Calculated properties

Q: What does r²SCAN+rVV10 give for a bilayer of GaSe-type Ga2SSe (Se-Ga-Ga-S from the bottom) on HfS2 in AbC CaaC stacking (atomic planes listed from the bottom, A/B/C for anions, layers strained to share one in-plane unit cell) (remark: not checked against measurements)?
A: The energy relative to AbC AbbA stacking is 66.52 meV per unit cell, the van der Waals gap (distance between facing atomic planes) is 3.747 Å and the change in electrostatic potential from the bottom vacuum to the top vacuum is -125.6 mV.

Q: What does r²SCAN+rVV10 give for a bilayer of GaSe-type Ga2SSe (Se-Ga-Ga-S from the bottom) on SnS2 with its upper layer shifted 5/6 of the cell's long diagonal from AbC CaaC stacking (sites lettered from the bottom, anions in capitals, strained to a common lattice, AbC AbbA is at 1/3) (remark: not checked against measurements)?
A: The energy relative to AbC AbbA stacking is 41.36 meV per unit cell, the van der Waals gap (distance between facing atomic planes) is 3.574 Å and the change in electrostatic potential from the bottom vacuum to the top vacuum is -195.5 mV.